Q: What does r2SCAN+rVV10 give for Sr2CuO2Br2 (I4/mmm) (at 300 K)?
A: The lattice thermal conductivity (a) is 5.5 W/(m K), the lattice thermal conductivity (b) is 5.5 W/(m K) and the lattice thermal conductivity (c) is 1.1 W/(m K).